First-principles data

Calculations on missing O atom near the interface of amorphous ZrO₂ with amorphous Al₂O₃ (distance to interface 2 = 1.1 Å, in a-Al₂O₃, nearest neighbors 2 × Al, 1 × Zr) with TASK (remark: one site in one model; a metastable level in HSE06; the same calculation in HSE06 missed its lab check) yield an E_t − E_v (+1/0), a-ZrO₂ of 3.29 eV.